Crystal; Symmetry; Case; Method; Remark; Result
GaSb₃Zr₂; P4̄m2, no. 115; -; r²SCAN; -; intrinsic resistivity at 300 K 30.6 μΩ·cm
AgNbS₂; P6₃mc, no. 186; -; HSE; -; computed energy band gap 0.33 eV
ordered W₀.₅Mo₀.₅Se₂; P6̄m2, no. 187; -; r²SCAN; or more; effective electron mass mn* in the direction of largest mass 50 m₀
perovskite AlCTi₃; -; -; r²SCAN; -; "solar absorptance of a flat surface 50 %; LSPR quality factor −ε′/ε″ (λ = 450 nm) 0.16; R at 450 nm 56 %; polarization-dependent reflectance difference (450 nm) 0 points"
ClF₂Sb; P2₁/m, no. 11; -; r²SCAN+D3; -; mean atomic volume 20.2 Å^3/atom
K₂MoSe₄; P2₁/m, no. 11; -; r²SCAN+rVV10; -; mean atomic volume 30.6 Å^3/atom
BrFPb; P4/nmm, no. 129; -; r²SCAN+rVV10; -; "volumetric mass density 7.74 g/cc; formation energy with respect to competing phases -44 meV/atom; atomisation energy per atom 3.71 eV per atom"
Ge₂Rb₂Se₅; C2/c, no. 15; temperature: 200; r²SCAN+rVV10; -; lattice thermal conductivity along the c axis at 200 K (BTE, r2SCAN) 0.35 W/m·K